The H_i-Si_Zr complex in monoclinic zirconia (P2_1/c, no. 14) (charge 0, spin 1/2, about C1 symmetry, nucleus: Zr with 7 O at 2.04 to 2.27 Å, 3.37 Å from the atom with the most spin) was studied in hybrid DFT (HSE06) (remark: this charge is never the stable one), where its quadrupole coupling eQVzz/h of ⁹¹Zr equals -15.6 MHz, its field-gradient asymmetry η equals 0.59, its net spin on the atom (in its Voronoi cell) equals 0.008 electrons, its net s spin on the atom (in its PAW sphere) equals 0.002 electrons, its net p spin on the atom (in its PAW sphere) equals 0.001 electrons and its net d spin on the atom (in its PAW sphere) equals 0.006 electrons.

Within PBE0-D3(BJ)/SMD//B3LYP-D4, HF-induced Si–H bond breaking in the silicon model cluster SiH(SiH3)2–H in water (extra explicit waters: 6, etchant: 1 M, mechanism: associative) (remark: this method missed its lab check) is found to have a Gibbs energy barrier at 25 °C (largest rise from the reactants or any minimum reached first) of 80.2 kJ/mol and a log10 of the Eyring rate per bond in s⁻¹ (25 °C, 1 mol/L of etchant) of -1.3.

A surface O atom (bonded to Si, and to Sb of the adsorbate; 0.3 Å below the adsorbate-free surface's top heavy atom) beside the adsorbed product of the step O-Sb(OEt)2* + H2S → O-Sb(OEt)(SH)* + EtOH (earlier: Sb(OEt)3 binds at O-H and loses OEt as EtOH) on SiO2(101) (α-cristobalite, single SiOH: 4.9 nm⁻²) (surface coverage 0.61 nm⁻²) was studied in PBEsol ΔSCF on r2SCAN+rVV10 geometries (remark: its lab check passed, but had no case like this; the product may have lower forms; less sure, as electrons probably drifted into a level that the hole pulls down), where its core-level O 1s binding energy (from the vacuum level of the adsorbate-free surface, calibrated to one measured line) equals 537.13 eV and its core-level O 1s binding-energy shift (relative to the substrate's own line) equals -0.82 eV.

Cd on Zn's site in wurtzite ZnO (P63mc) (in its lowest form at each charge) was studied in DD-r2SCAN (remark: not checked against measurements), where its lowest principal value of the elastic dipole (positive if it expands the crystal) (charge 0) equals 6.9 eV, its middle principal value of the elastic dipole (positive if it expands the crystal) (charge 0) equals 7.4 eV and its highest principal value of the elastic dipole (positive if it expands the crystal) (charge 0) equals 7.4 eV.

Within binary-encounter-Bethe (BEB) theory on G0W0 levels//ωB97X-D3(BJ), gaseous ReF3 (name: rhenium trifluoride) (remark: not checked against measurements) is found to have a total electron-impact ionization cross section at 70 eV of 8.60 Å², a total electron-impact ionization cross section at 100 eV of 8.87 Å², a total electron-impact ionization cross section at 200 eV of 7.78 Å², a total electron-impact ionization cross section at 500 eV of 5.00 Å² and a total electron-impact ionization cross section at 1000 eV of 3.15 Å².

Within PBEsol ΔSCF on HSE06 geometries, a Si atom (bonded to 1 O at 1.63 Å, 1 S at 1.99 Å and 2 Ge at 2.45 to 2.46 Å; bonded to the added S; 0.1 Å into the Si0.75Ge0.25 from the Si0.75Ge0.25/SiO2 interface at the channel's lower face) at a Si dangling bond (backed by two Ge and one O) with added S (charge 0; spin moment 1 μB; 0.8 Å into the amorphous SiO2 from the Si0.75Ge0.25/SiO2 interface at the channel's lower face) in a stack of HfO2/SiO2 on strained Si0.75Ge0.25(001) lattice-matched in plane to Si (remark: atoms' shifts narrowly missed their lab check; one small model of the interface; the alloy is an ordered stand-in; includes a move of the unpaired electrons, which photoemission may not show; the frozen core made Si's shifts 12% too large in test molecules) is found to have a final-state (screening) part of the Si 2p shift (relative to the mean line inside the Si0.75Ge0.25 without the defect) of 0.13 eV.

The V_Ge-B_Ge complex in germanium (N↑ − N↓ equivalent to 1 μB at q = -2 and 0 μB at q = -3) was studied in HISS (remark: the pair isn't bound at some charges; such values missed their lab check), where its relaxation energy (charge -2, from the geometry of charge -3) equals 0.11 eV, its Huang Rhys factor (charge -2, from the geometry of charge -3) equals 9.0, its effective phonon energy (charge -2, along the -2/-3 configuration coordinate) equals 12 meV, its relaxation energy (charge -3, from the geometry of charge -2) equals 0.17 eV, its Huang Rhys factor (charge -3, from the geometry of charge -2) equals 13 and its effective phonon energy (charge -3, along the -2/-3 configuration coordinate) equals 13 meV.

Within LDA + Kubo-Greenwood on PBEsol geometries, V randomly substituted for Ir in iridium (Fm-3m, no. 225) (N_defects/N_sites = 2.9/100, static ions, directional average) (remark: spin-orbit coupling, which is left out, would probably raise it) is found to have a residual resistivity of 6.4 μΩ cm and a residual resistivity per defect concentration of 2.2 μΩ cm per % of sites.

Within PBEsol ΔSCF on r2SCAN+rVV10 geometries, a surface Ta atom (bonded to H and 3 N, and to C and Si of the adsorbate; 0.1 Å above the adsorbate-free surface's top heavy atom) beside reacted SiMe3(NMe2) (split into C4H12NSi (on Ta), CH2 (on Ta) and H (on Ta)) on bare θ-TaN(0001), ending in Ta (surface coverage 1.12 nm⁻²) (remark: its lab check passed, but had no case like this; the surface is metastable, as it has a lower form; other products may be lower) is found to have a core-level Ta 4f7/2 binding-energy shift (relative to the substrate's own line) of -0.68 eV.

Within HSE06 on r2SCAN+rVV10 geometries, wurtzite GaN alloyed with Be and Ti at 4.17% and 4.17% of the cation sites, respectively (zero external stress, single Ga44Be2Ti2N48 SQS cell, lowest-lying free (unconstrained) switching path found, 48-f.u. cell) is found to have a calculated band gap (at the transition state) of 3.26 eV.

Pd randomly substituted for Ni in nickel monosilicide (Pnma, no. 62) (defect-to-lattice-site ratio 12.0:100, corresponding to 24% of the nickel positions) was studied in DFT-PBEsol, where its typical distance from Pd to the nearest Pd equals 2.79 Å, its typical distance from Pd to the nearest Ni equals 2.72 Å, its typical distance from Pd to the nearest Si equals 2.37 Å, its typical distance from Ni to the nearest Ni equals 2.68 Å, its typical distance from Ni to the nearest Si equals 2.28 Å and its typical distance from Si to the nearest Si equals 2.63 Å.

Within r2SCAN on r2SCAN+rVV10 geometries, a surface Hf atom (bonded to 6 O, and to I of the adsorbate; 1.6 Å below the adsorbate-free surface's top heavy atom; one of 3 alike) beside intact adsorbed TiI4 on hydroxylated m-HfO2(-111) slab with 2.3 singly coordinated and 2.3 bridge-bonded OH groups per nm² of surface (surface coverage 0.76 nm⁻²) (remark: a bond of the surface opens) is found to have a Bader charge of Hf (ground state) of 2.64 e, a Bader charge of Hf (with the core hole, counting its charge) of 2.74 e and a range of the initial-state Hf 4f7/2 shifts over the like atoms (highest less lowest) of 0.30 eV.